Computed values

1. Cs₂S₈U₃ (C2/m): r2SCAN+rVV10 mh* along b 0.65 m0, effective mass of holes in the c direction 12 m0
2. CmBr4 (P-1): r2SCAN+rVV10 hole effective mass mh* at 3° from [100] 1.1 m0, hole mass along an axis tilted 23° from [1−1−1] 11 m0, hole effective mass at 15° from the c* axis 24 m0
3. LiO₉Pu₂Rb₃ (P-3m1): r2SCAN meta-GGA ab-plane hole mass 4.3 m0, effective mass of holes in the c direction 1.8 m0
4. C₁₁H₉Cl₂N₃O (P-1): r2SCAN+rVV10 hole mass along an axis tilted 10° from [110] 6.0 m0, hole mass along an axis tilted 24° from [1−10] 12 m0, hole effective mass at 2° from the c* axis 19 m0
5. Er₂LaTe₆Tl₃ (C2/m): r2SCAN+rVV10 hole effective mass at 2° from the c* axis 0.18 m0, hole effective mass perpendicular to that direction 0.30 m0
6. CsI₃Ti (C2/c): r2SCAN+U+rVV10 hole eff. mass (2° from c) 2.4 m0, mh* (2° from a*) 7.8 m0, mh* along b 34 m0
7. AcF₄Na (P4/mmm): r2SCAN meta-GGA ab-plane hole mass 5.4 m0, effective mass of holes in the c direction 1.9 m0
8. NaO₄RbS (P31c): r2SCAN meta-GGA ab-plane hole mass 20 m0, effective mass of holes in the c direction 5.6 m0
9. Li₃Mg₂O₆Ta (C2/m): r2SCAN meta-GGA hole effective mass at 9° from the c* axis 1.1 m0, hole effective mass mh* at 9° from [100] 3.0 m0, mh* along b 4.0 m0
10. DyN₇Si₄Sr (P6₃mc): r2SCAN meta-GGA ab-plane hole mass 5.8 m0, effective mass of holes in the c direction 0.81 m0
11. TlMnF6 (P-1): r2SCAN+U hole mass along an axis tilted 2° from [10−1] 17 m0, hole mass along an axis tilted 7° from [1−11] 35 m0
12. (NH₄)₄(CO₃)(HCO₃)₂·H₂O (Fmm2): r2SCAN+rVV10 mh* along b 4.4 m0, effective hole mass parallel to a 26 m0
13. Al2Si2O5(OH)4 (Cc): r2SCAN+rVV10 mh* along b 8.8 m0, hole effective mass mh* at 4° from [100] 26 m0, hole effective mass at 4° from the c* axis 46 m0
14. potassium dioxide (KO₂) (C2/c): r2SCAN meta-GGA mh* along b 20 m0, hole effective mass mh* at 11° from [100] 34 m0
15. CeNa₂Rb₂Se₄ (C2/m): r2SCAN+rVV10 mh* along b 1.8 m0, hole effective mass mh* at 5° from [100] 3.9 m0, hole effective mass at 5° from the c* axis 14 m0
16. HgMgS₂ (P3m1): r2SCAN meta-GGA ab-plane hole mass 0.75 m0, effective mass of holes in the c direction 4.7 m0
17. Cu₂LaO₂PuTe₂ (P4mm): r2SCAN meta-GGA ab-plane hole mass 0.68 m0, effective mass of holes in the c direction 3.9 m0
18. ErNiNpO₆ (P-31c): r2SCAN+U ab-plane hole mass 12 m0
19. Na₂(H₂SeO₃)(SeO₄)·H₂O (Cmc2₁): r2SCAN meta-GGA effective mass of holes in the c direction 2.9 m0, mh* along b 4.2 m0, effective hole mass parallel to a 5.7 m0
20. Rb2TlFeO4 (I-4): r2SCAN+U ab-plane hole mass 17 m0, effective mass of holes in the c direction 35 m0
21. BaCs₂Se₇U₂ (I4/mmm): r2SCAN+rVV10 ab-plane hole mass 0.87 m0, effective mass of holes in the c direction 5.0 m0
22. BClDy₄O₇ (P2₁/c): r2SCAN meta-GGA hole effective mass at 13° from the c* axis 5.6 m0, mh* along b 6.7 m0, hole effective mass mh* at 13° from [100] 16 m0
23. O₁₃P₂Pb₈ (C2/m): r2SCAN+rVV10 mh* along b 1.5 m0, hole effective mass mh* at 2° from [100] 4.9 m0
24. C₁₀H₁₂CdN₂O₈S₂ (P2₁/c): r2SCAN+rVV10 effective hole mass parallel to a 2.9 m0, mh* along b 6.4 m0, out-of-plane hole effective mass (⊥ ab) 23 m0